## MoIr (R-3m), (10-10) surface, 4.7 Å film
r²SCAN+rVV10 results
work function: 4.90 eV